First-principles data

We ran GAM on chalcopyrite AgAlS2 in I-42d and found that its bulk modulus is 55 GPa.